DFT results

compound & space group & method & interband ε_2 at 0.5 eV & interband ε_2 at 0.75 eV & interband ε_2 at 1 eV & interband ε_2 at 1.25 eV & interband ε_2 at 1.5 eV & interband ε_2 at 2 eV \\
\hline
cubic ZrTaMoIr & F-43m, No. 216 & r2SCAN meta-GGA & 47 & 35 & 40 & 33 & 30 & 28 \\